Crystal & Symmetry & Theory & Bulk elastic modulus [GPa] \\
\hline
Li2SrLaMgScN4 & P2_1, No. 4 & DFT (r2SCAN) & 89 \\
LiHf4Zn2Al17 & Cmmm, No. 65 & DFT (r2SCAN) & 101 \\
Ba5PtAuAl18 & Cm, No. 8 & DFT (r2SCAN) & 60 \\
Hf2TaSi2 & P4/mbm, No. 127 & DFT (PBEsol) & 176 \\
RbSc2Hf5N8 & P6_3/mmc, No. 194 & DFT (r2SCAN) & 193 \\
(COS)(CO2)7 & P1 & r²SCAN+rVV10 & 10 \\
MnPO4 & C2/c & r²SCAN+U & 90 \\
NaSnP & R-3m, No. 166 & r²SCAN+rVV10 & 41 \\
Li2Sr2Mg2SiTeSe2 & P-3m1, No. 164 & DFT (r2SCAN) & 43 \\
Li3TeF & Pm-3m, No. 221 & DFT (r2SCAN) & 42 \\
Ca2GeSiN4 & I-4, No. 82 & r²SCAN+rVV10 & 140 \\
NiCu4Zn & Cmmm, No. 65 & DFT (r2SCAN) & 165 \\